Calculated properties

WRuO4 (No. 65) was studied in PET-MAD-S 1.6 (machine-learned potential), where its volume per atom equals 11 A^3/atom.
Within PET-OMAD-S (machine-learned potential), TaNb3N4 (No. 25) is found to have a Hill-averaged shear modulus GH of 190.6 GPa, a VRH Young's modulus of 471.8 GPa and a Poisson's ratio νH in the Hill approximation of 0.238.
Within DFT (PBE), HfTi3N4 (No. 166) is found to have a N(E) within ~0.4 eV of EF of 0.380 states/eV per atom.
A nanosheet of alpha-TiCl3 (No. 148) (1 layer thick) was studied in DFT (r2SCAN), where its VBM depth below vacuum equals 5.7 eV.
Hf3SnSe2S6 (No. 12) was studied in r2SCAN+D3(BJ), where its volume per atom equals 24 A^3/atom.
Within DFT (PBEsol), ScGa3O6 (No. 146) is found to have a ΔHf of -2.3 eV per atom.
The (010) surface of NiSb2 (Pnnm) (12.5 Å film) was studied in r2SCAN+rVV10, where its N(E) within ~0.2 eV of EF equals 0.501 states/eV per atom.
A neutral Ge vacancy (site 1 of 2) in Si7C5Ge2 (P1) (28-atom cell, from the pure elements) was studied in DFT-LDA (remark: doubtful: it includes the strain energy of another functional's geometry), where its E_form equals 1.3 eV.
Within DFT (r2SCAN), Ge substituting for Si (next to 3 Hf, 2 Si and 4 Zr) in ZrHfSi2 (P21/m) (1 in 16) is found to have a N(E) within ~0.4 eV of EF of 0.262 states/eV per atom.
Li2AgCd (No. 216) was studied in PBE+D3, where its N(E) within ~0.2 eV of EF equals 0.358 states/eV per atom and its ⟨vF⟩ equals 9.435 10⁵ m/s.
Sn3GeS6Se2 (No. 12) was studied in DFT (PBE), where its E_mix (ref. Sn2S3Se and Ge2S3Se, both R-3m) equals 7.095 meV per atom.
A neutral native Ga interstitial in GaP (No. 166) (calculated in a cell of 28 atoms) was studied in DFT-LDA, where its displacement d_max of the most displaced host atom equals 0.208 angstrom.
Al3GaP4 (No. 215) was studied in rSCAN, where its maximum phonon frequency at Γ (simulation cell) equals 440.3 cm^-1 and its E_mix (ref. AlP and GaP, both F-43m) equals 1.786 meV per atom.
Within DFT (PBE), a substitutional Si impurity at the Al site in PtCuAl4 (No. 97) (1-in-16 replacement) (remark: doubtful: it includes the strain energy of another functional's geometry) is found to have a substitutional energy of 0.4 eV.
A substitutional Pb impurity at the In site in In4Sb3As (No. 215) (1-in-16 replacement) was studied in hybrid DFT (HSE06) (remark: doubtful), where its net spin magnetization integrated over the cell equals 1 μ_B.
Within SevenNet-0 (machine-learned potential), the (010) surface of HgZn3S4 (Cm) (5.8 Å film) is found to have a surface energy γ of 0.3 J m⁻².